First-principles data

Task: estimate the DFT-HSE06 result for tetragonal Ta₄Zr₃HfN₄ (No. 107).
Answer: density of states within about 0.4 eV of the Fermi level 0.333 states/eV per atom